Computed values

With DFT (r2SCAN), we obtain for WRu$_6$Al$_5$(010) surface (Cmmm) (19.0 Å film) a work function φ of 4.7 eV. Calculations on a (100)-oriented film of tungsten monoboride (about 10 Å thick, with V for the outermost W) with DFT (r2SCAN) (remark: doubtful) yield a work function φ of 4.0 eV. Calculations on a substitutional bismuth impurity at the tellurium site ($\mathrm{Bi_{Te}}$) (site 1 of 3) in a sheet of Pt$_4$S$_2$Se$_3$Te$_3$ (1 in 6) with rev-vdW-DF2 (remark: doubtful) yield a work function φ of 4.5 eV. Calculations on a (001)-oriented film of MgScPt (about 8 Å thick (on the ordered crystal's own axes), with Hf for the outermost Sc) with MVS yield a work function φ of 3.9 eV. Calculations on In$_5$N$_3$As$_2$(11$\bar{2}$0) surface (R$\bar{3}$m) (6.9 Å film) with DFT-PBEsol yield a work function φ of 4.5 eV. With optB88-vdW, we obtain for Zr$_4$PtCu(110) surface (P4/mmm) (7.0 Å film) a work function φ of 4.0 eV. Calculations on TaPd(110) surface (P4/nmm) (11.6 Å film) with hybrid DFT (HSE06) yield a work function φ of 4.5 eV. Calculations on CoGa$_2$Al$_6$(10$\bar{1}$0) surface (P$\bar{6}$2m) (11.8 Å film) with hybrid DFT (HSE06) yield a work function φ of 4.3 eV. Calculations on Fe$_4$CoPdNi$_2$(100) surface (I4mm) (5.4 Å film) with DFT (r2SCAN) yield a work function φ of 4.6 eV. With r2SCAN+rVV10, we obtain for the (001) surface of Pt5Ni4 (C2/m) (7.6 Å film) a work function φ of 4.8 eV. With DFT (r2SCAN), we obtain for Pt$_3$Cu$_4$(100) surface (I4/mmm) (6.8 Å film) a work function φ of 4.7 eV. With HISS, we obtain for LaY$_4$Al$_2$(10$\bar{1}$1) surface (R$\bar{3}$m) (4.5 Å film) a work function φ of 3.2 eV. With rev-vdW-DF2, we obtain for HfNb$_2$Mo$_8$(110) surface (C2/m) (9.3 Å film) a work function φ of 4.1 eV. Calculations on the (10-10) surface of MgLaCu2 (P63/mmc) (11.9 Å film) with TASK yield a work function φ of 2.4 eV. With DFT-PBEsol, we obtain for FeIr$_2$Pd(11$\bar{2}$0) surface (R3m) (6.7 Å film) a work function φ of 4.8 eV. With DFT-PBEsol, we obtain for ScHfAg(001) surface (Pnma) (6.0 Å film) a work function φ of 3.8 eV. Calculations on Ag$_5$Cu$_3$(11$\bar{2}$0) surface (R3m) (7.0 Å film) with r2SCAN+SOC yield a work function φ of 4.2 eV. With HISS, we obtain for cubic Pt$_3$Al(311) surface (4.7 Å film) a work function φ of 5.3 eV. Calculations on a (0001)-oriented film of Rh$_2$In$_3$ (about 11 Å thick, with Al for the outermost In) with SCAN+rVV10 yield a work function φ of 4.8 eV. Calculations on the (110) surface of Sb3Te2Se2 (C2/m) (12.2 Å film) with r2SCAN+D3(BJ)-ATM yield a work function φ of 4.2 eV. Calculations on a (100)-oriented film of dinickel silicide (about 8 Å thick, with Pd for the outermost Ni) with SCAN+rVV10 yield a work function φ of 4.9 eV. Calculations on a (001)-oriented film of NiCu$_3$ (about 13 Å thick ({10-10} on the underlying hexagonal axes), with In for the outermost Cu) with DFT (r2SCAN) yield a work function φ of 4.2 eV. Calculations on SrZnGa(11$\bar{2}$0) surface (P6$_3$/mmc) (9.1 Å film) with r2SCAN+SOC yield a work function φ of 3.4 eV. Calculations on Au$_4$Ag$_5$In(100) surface (C2/m) (7.2 Å film) with HSE12 yield a work function φ of 4.2 eV.